formula	space group	lab value	functional	result
TiBe2	Fd-3m	-	GGA-PBEsol	λep (minority spin) 0.38; transport EPC parameter in the minority spin channel 0.40
Sr10Si10O	Immm	-	r²SCAN	Eliashberg coupling constant λ 1.30; proportion of the total e-ph coupling strength λ carried by the three lowest-lying branches 62 %; superconducting transition temperature 8.7 K; anisotropic Tc 9.4 K; McMillan superconducting critical temperature 8.6 K; superconducting transition temperature from the Allen–Dynes formula 9.4 K
IrCoCaSi2	I-4m2	-	r²SCAN	Eliashberg coupling constant λ 0.20; proportion of the total e-ph coupling strength λ carried by the three lowest-lying branches 32 %; superconducting transition temperature 0.00 K; anisotropic Tc 0.00 K; renormalized Sommerfeld coefficient γ0(1 + λep) 4.1 mJ/(K² mol of formula units); density of states at the Fermi level for both spins 0.29 per eV per atom
Rh3Er2Si	R-3m	-	r²SCAN	Eliashberg coupling constant λ 0.49; proportion of the total e-ph coupling strength λ carried by the three lowest-lying branches 29 %; superconducting critical temperature Tc in the absence of 4f moments 0.85 K; anisotropic-gap critical temperature with the 4f electrons treated as non-magnetic 1.1 K; McMillan estimate of Tc with the 4f electrons treated as non-magnetic 1.0 K; Allen–Dynes Tc neglecting 4f magnetic moments 1.0 K
Ga2Ni4La3	C2/m	-	r²SCAN	Eliashberg coupling constant λ 0.71; proportion of the total e-ph coupling strength λ carried by the three lowest-lying branches 26 %; superconducting transition temperature 3.0 K; anisotropic Tc 3.3 K; McMillan superconducting critical temperature 3.3 K; superconducting transition temperature from the Allen–Dynes formula 3.4 K
SrNi2Al9	P6/mmm	-	r²SCAN	Eliashberg coupling constant λ 0.34; proportion of the total e-ph coupling strength λ carried by the three lowest-lying branches 22 %; superconducting transition temperature 0.00 K; anisotropic Tc 0.00 K; renormalized Sommerfeld coefficient γ0(1 + λep) 11 mJ/(K² mol of formula units); density of states at the Fermi level for both spins 0.29 per eV per atom
white tin (Sn)	-	electron–phonon coupling constant = 0.6 (by McMillan's formula), superconducting temperature = 3.72 K (β (white tin))	PBEsol with spin–orbit coupling	Eliashberg coupling constant λ 0.77; proportion of the total e-ph coupling strength λ carried by the three lowest-lying branches 64 %; superconducting transition temperature 2.8 K; anisotropic Tc 2.9 K; McMillan superconducting critical temperature 3.1 K; superconducting transition temperature from the Allen–Dynes formula 3.2 K
Nb3S2	I4/mmm	-	r²SCAN	Eliashberg coupling constant λ 0.51; proportion of the total e-ph coupling strength λ carried by the three lowest-lying branches 33 %; superconducting transition temperature 1.6 K; anisotropic Tc 2.4 K; McMillan superconducting critical temperature 1.8 K; superconducting transition temperature from the Allen–Dynes formula 1.8 K
Be2CaGe2	P4/nmm	-	r²SCAN	Eliashberg coupling constant λ 0.27; proportion of the total e-ph coupling strength λ carried by the three lowest-lying branches 14 %; superconducting transition temperature 0.00 K; anisotropic Tc 0.00 K; renormalized Sommerfeld coefficient γ0(1 + λep) 2.0 mJ/(K² mol of formula units); density of states at the Fermi level for both spins 0.13 per eV per atom
Ni3Mg2Si Laves phase	-	-	r²SCAN	Eliashberg coupling constant λ 0.16; proportion of the total e-ph coupling strength λ carried by the three lowest-lying branches 26 %; superconducting transition temperature 0.00 K; anisotropic Tc 0.00 K; renormalized Sommerfeld coefficient γ0(1 + λep) 6.2 mJ/(K² mol of formula units); density of states at the Fermi level for both spins 0.38 per eV per atom
Sn4AuNi2	R-3m	-	PBEsol with spin–orbit coupling	Eliashberg coupling constant λ 0.30; proportion of the total e-ph coupling strength λ carried by the three lowest-lying branches 24 %; superconducting transition temperature 0.00 K; anisotropic Tc 0.00 K; renormalized Sommerfeld coefficient γ0(1 + λep) 8.6 mJ/(K² mol of formula units); density of states at the Fermi level for both spins 0.40 per eV per atom
Rh3NdC	Pm-3m	-	r²SCAN	Eliashberg coupling constant λ 0.22; proportion of the total e-ph coupling strength λ carried by the three lowest-lying branches 28 %; superconducting critical temperature Tc in the absence of 4f moments 0.00 K; anisotropic-gap critical temperature with the 4f electrons treated as non-magnetic 0.00 K; renormalized Sommerfeld coefficient γ0(1 + λep) 1.9 mJ/(K² mol of formula units); density of states at the Fermi level for both spins 0.13 per eV per atom
InIrRuHf	F-43m	-	r²SCAN	Eliashberg coupling constant λ 0.03; proportion of the total e-ph coupling strength λ carried by the three lowest-lying branches 32 %; superconducting transition temperature 0.00 K; anisotropic Tc 0.00 K; renormalized Sommerfeld coefficient γ0(1 + λep) 1.0 mJ/(K² mol of formula units); density of states at the Fermi level for both spins 0.10 per eV per atom
W7Mo	Im-3m	-	r²SCAN	Eliashberg coupling constant λ 0.28; proportion of the total e-ph coupling strength λ carried by the three lowest-lying branches 11 %; superconducting transition temperature 0.00 K; anisotropic Tc 0.00 K; renormalized Sommerfeld coefficient γ0(1 + λep) 9.4 mJ/(K² mol of formula units); density of states at the Fermi level for both spins 0.39 per eV per atom
Nb6Zn7	R-3m	-	r²SCAN	Eliashberg coupling constant λ 0.21; proportion of the total e-ph coupling strength λ carried by the three lowest-lying branches 10 %; superconducting transition temperature 0.00 K; anisotropic Tc 0.00 K; renormalized Sommerfeld coefficient γ0(1 + λep) 10 mJ/(K² mol of formula units); density of states at the Fermi level for both spins 0.27 per eV per atom
CoGaAl	Pnma	-	r²SCAN	Eliashberg coupling constant λ 0.22; proportion of the total e-ph coupling strength λ carried by the three lowest-lying branches 12 %; superconducting transition temperature 0.00 K; anisotropic Tc 0.00 K; renormalized Sommerfeld coefficient γ0(1 + λep) 3.7 mJ/(K² mol of formula units); density of states at the Fermi level for both spins 0.44 per eV per atom